Computed values

At the transition-state theory on r²SCAN+rVV10 level, the reaction O-H* + O-TiBr3* → (O)2TiBr2* + HBr (later ligand exchange; following O-H* + TiBr4 → O-TiBr3* + HBr; the grafted Ti is bonded to one O and one OH of the surface) on amorphous SiO2 surface with an OH density of 4.1 nm⁻² (surface supercell of 1.45 nm²) (remark: this method missed its lab check on barriers; one patch of a glass that a learned potential made) shows a log10 of the rate constant of crossing the barrier in s⁻¹ (100 °C) of 5.0, a log10 of the rate constant of crossing the barrier in s⁻¹ (200 °C) of 6.5, a log10 of the rate constant of crossing the barrier in s⁻¹ (300 °C) of 7.4 and a log10 of the rate constant of crossing the barrier in s⁻¹ (400 °C) of 8.1.